Q: What does DD-PBE0 give for F on O's site in amorphous Ga-Zn oxide (Ga:Zn = 5:1) (at an O site originally bonded to Ga at 1.84 Å, Ga at 1.88 Å, Ga at 1.90 Å) (remark: a learned potential made the glass; not checked against measurements; one site in one model; includes a lasting rearrangement of the glass)?
A: The E_CBM - E(+/−) is 0.50 eV.

Q: What does DD-RSH-CAM give for interstitial Li in B-Nb2O5 in C2/c (remark: a lower state may be missing; this method missed its lab check)?
A: The E_CBM - E(+/0) is 0.37 eV.

Task: estimate the HSE result for Nb-for-N substitution in a suspended h-BN monolayer (remark: the conduction band edge is a weakly bound state; such values missed their lab check).
Answer: E_CBM - E(2+/+) 6.92 eV

Q: What does HSE give for a single H substituting for one O in amorphous In–Ge oxide of composition In:Ge = 5:1 (per-site values, averaged) (remark: a learned potential made the glass; not checked against measurements; the RPA puts such levels lower in energy; some of its traps are shallow in r2SCAN, and may ionise in a larger cell)?
A: The E_CBM - E(+/−) is -0.88 eV and the depth of the ε(+1/-1) transition level below the CBM, after any downhill hop at each charge is -1.12 eV.

Q: What does DD-PBE0 give for self-trapped holes (a peroxide at charge +2) in amorphous In-Ga-Zn oxide (In:Ga:Zn = 1:1:2) (on atoms within a few Å of an O site at the valence band maximum, originally bonded to Zn at 1.95 Å, Zn at 2.02 Å, In at 2.12 Å and In at 2.35 Å) (remark: a learned potential made the glass; not checked against measurements, and a related check on crystals missed; one site in one model)?
A: The E_CBM - E(2+/0) is 2.09 eV and the E(2+/0) - E_VBM is 1.50 eV.

Task: estimate the DD-PBE0 result for chlorine substituting for oxygen in amorphous gallium zinc oxide with Ga:Zn = 1:1 (at an O position whose bonds measured 1.86 and 1.87 Å to Ga and 1.93 Å to Zn before the defect was introduced) (remark: a learned potential made the glass; not checked against measurements; one site in one model; the ion has left its site, so it's more like an interstitial near a neutral vacancy).
Answer: E_CBM - E(+/−) 0.20 eV

Q: What does HSE give for interstitial hydrogen in amorphous indium magnesium oxide (In:Mg = 5:1) (sample mean) (remark: a learned potential made the glass; not checked against measurements; the RPA puts such levels lower in energy)?
A: The level depth EC − ε(+1/-1) with each charge at its own most stable site (charge -1 limited to the hydride form) is -1.29 eV.

Q: What does HSE06 (relaxed in HSE06) give for interstitial H in amorphous In-Sn oxide (In:Sn = 5:1) (155-atom sample no. 2) (remark: a learned potential made the glass; not checked against measurements; the RPA puts such levels lower in energy; corrected for the glass's own relaxation)?
A: The level depth EC − ε(+1/-1) with each charge at its own most stable site (charge -1 limited to the hydride form) is -1.34 eV and the energy of the conduction band minimum relative to the (+1/-1) transition level, between each charge state's most favourable site is -1.00 eV.

Q: What does r²SCAN give for a-InGaZnO₄:O_i (at a site where it rests at charge 0 as a peroxide ion, with O bonded to Ga at 1.98 Å, Zn at 2.23 Å, In at 2.25 Å, and O bonded to Ga at 1.97 Å, Zn at 2.43 Å) (remark: a learned potential made the glass; not checked against measurements, and a related check on crystals missed; a single hole may be bound too weakly; one site in one model; the holes would rather be in the valence band)?
A: The E_CBM - E(0/−) is 1.38 eV and the E(0/−) - E_VBM is -0.02 eV.

Task: estimate the r²SCAN result for nitrogen substituting for oxygen in amorphous indium gallium zinc oxide (In:Ga:Zn = 2:3:1) (at an O position whose bonds measured 1.81 and 1.87 Å to Ga and 2.25 Å to In before the defect was introduced) (remark: a learned potential made the glass; not checked against measurements, and a related check on crystals missed; the RPA puts such levels lower in energy; one site in one model).
Answer: E_CBM - E(+/−) 0.78 eV

Q: What does HSE give for oxygen vacancy in amorphous mixed In–Ti oxide, metal ratio In:Ti = 5:1 (O site coordinated to 4 In, mean of 5 sites) (remark: a learned potential made the glass; not checked against measurements; the RPA puts such levels lower in energy; single trapped electrons weren't searched, and may be lower in hybrids; leaves out sites that trap nothing; some of its traps are shallow in r2SCAN, and may ionise in a larger cell)?
A: The E_CBM - E(2+/0) is -0.37 eV and the depth of the ε(+2/0) transition level below the CBM, after any downhill hop at each charge is -0.49 eV.

Task: estimate the HSE06 (relaxed in HSE06) result for nitrogen substituting for oxygen in amorphous indium gallium zinc oxide (In:Ga:Zn = 4:1:1) (In–O bond distances of 2.04, 2.09 and 2.12 Å at this oxygen site before the defect is introduced) (remark: a learned potential made the glass; not checked against measurements, and a related check on crystals missed; the RPA puts such levels lower in energy; one site in one model).
Answer: E_CBM - E(+/−) 0.21 eV

Task: estimate the HSE result for oxygen vacancy in amorphous mixed In–W oxide, metal ratio In:W = 5:1 (O site coordinated to 2 In, mean of 3 sites) (remark: a learned potential made the glass; not checked against measurements; the RPA puts such levels lower in energy; single trapped electrons weren't searched, and may be lower in hybrids; leaves out sites that trap nothing; at some sites another trap is over 1 eV lower).
Answer: E_CBM - E(2+/0) -0.17 eV and depth of the ε(+2/0) transition level below the CBM, after any downhill hop at each charge -0.17 eV

Q: What does HISS give for self-trapped holes (a peroxide at charge +2) in amorphous Ga-Zn oxide (Ga:Zn = 1:2) (on atoms within a few Å of an O site at the top of the valence band, originally bonded to Zn at 1.94 Å, Zn at 1.95 Å, Zn at 1.99 Å, Zn at 2.04 Å) (remark: a learned potential made the glass; not checked against measurements, and a related check on crystals missed; one site in one model)?
A: The E_CBM - E(2+/0) is 2.84 eV and the E(2+/0) - E_VBM is 0.82 eV.

Q: What does HISS give for fluorine substituting for oxygen in amorphous indium gallium zinc oxide (In:Ga:Zn = 1:3:2) (Ga–O bond distances of 1.87, 1.87 and 1.88 Å at this oxygen site before the defect is introduced) (remark: a learned potential made the glass; not checked against measurements; one site in one model; one of its charges may have a lower form)?
A: The E_CBM - E(+/−) is -0.47 eV.

Task: estimate the r²SCAN result for an interstitial O₂ molecule in 2:1:2 amorphous In-Ga-Zn oxide (ratio In:Ga:Zn) (at the edge of a void, where it stays an S = 1 O₂ molecule at net charge 0, neither O attached to a metal atom) (remark: a learned potential made the glass; not checked against measurements, and a related check on crystals missed; one site in one model).
Answer: E_CBM - E(−/2−) 0.76 eV

Task: estimate the DD-RSH-CAM result for Siᵢ in alpha-aluminium oxide in R3̄c (remark: a lower state may be missing; the host's gap may be too wide; this method missed its lab check).
Answer: E_CBM - E(2−/4−) 1.49 eV

Q: What does HISS give for an O vacancy holding one H in amorphous In-Sn-Zn oxide (In:Sn:Zn = 4:1:1) (mean over sites) (remark: a learned potential made the glass; not checked against measurements; some of its traps are shallow in r2SCAN, and may ionise in a larger cell; leaves out sites that trap nothing; at some sites another trap is over 1 eV lower)?
A: The E_CBM - E(+/−) is -0.84 eV and the depth of the ε(+1/-1) transition level below the CBM, after any downhill hop at each charge is -1.01 eV.

Task: estimate the DD-PBE0 result for interstitial oxygen in amorphous gallium zinc oxide (Ga:Zn = 2:1) (at a site where it rests at charge 0 as a peroxide ion, with O bonded to Ga at 1.95 Å, Zn at 2.03 Å, Ga at 2.03 Å, and O bonded to Ga at 1.99 Å, Zn at 2.22 Å) (remark: a learned potential made the glass; not checked against measurements, and a related check on crystals missed; a single hole may be bound too weakly; one site in one model; includes a lasting rearrangement of the glass; a lower form of another sort isn't counted).
Answer: E_CBM - E(−/2−) 3.05 eV and E(−/2−) - E_VBM 1.45 eV

Q: What does HSE give for an O vacancy in amorphous In-Ga-Zn oxide (In:Ga:Zn = 5:1:3) (168-atom sample no. 2) (remark: a learned potential made the glass; not checked against measurements; the RPA puts such levels lower in energy)?
A: The energy of the conduction band minimum relative to the (+2/0) transition level, between each charge state's most favourable site is -0.56 eV.

Task: estimate the r²SCAN result for chlorine substituting for oxygen in amorphous gallium zinc oxide with Ga:Zn = 1:5 (at an O site with original Zn–O bond lengths of 1.82, 2.05, 2.12 and 2.18 Å) (remark: a learned potential made the glass; not checked against measurements; one site in one model; one of its charges may have a lower form; includes a lasting rearrangement of the glass; in a larger cell the conduction band may take its electrons).
Answer: E_CBM - E(+/−) -0.89 eV

Q: What does r²SCAN give for nitrogen substituting for oxygen in amorphous indium gallium zinc oxide (In:Ga:Zn = 1:2:1) (at an O position whose bonds measured 1.82 and 1.87 Å to Ga and 2.08 Å to In before the defect was introduced) (remark: a learned potential made the glass; not checked against measurements, and a related check on crystals missed; the RPA puts such levels lower in energy; one site in one model; includes a lasting rearrangement of the glass)?
A: The E_CBM - E(+/−) is 0.79 eV.

Q: What does HSE06 (relaxed in HSE06) give for interstitial O in amorphous Ga2O3 (at a site where it rests at charge 0 as a peroxide ion, with O bonded to Ga at 1.93 Å, Ga at 1.95 Å, and O bonded to Ga at 1.93 Å) (remark: a learned potential made the glass; not checked against measurements, and a related check on crystals missed; one site in one model; includes a lasting rearrangement of the glass)?
A: The E_CBM - E(0/−) is 1.29 eV, the E_CBM - E(−/2−) is 1.97 eV, the E(0/2−) - E_VBM is 2.07 eV and the E(−/2−) - E_VBM is 1.72 eV.

Task: estimate the HSE result for Pᵢ in monoclinic Al₇N₈Sc in Cm (ordered alloy) (remark: a lower state may be missing; the guest may have taken a host atom's site; not converged with the cell's size; a charge may not be stable; the host's gap may be too narrow; this method missed its lab check).
Answer: E_CBM - E(−/3−) 0.23 eV